Q: What does DFT (PBEsol) give for monoclinic AlGa2InN8Sc4 in #10?
A: The electron effective mass m* is 0.38 m_0.

Q: What does PBEsol+D3 give for triclinic GeO8Si2Sn in #1?
A: The electron effective mass m* is 0.69 m_0.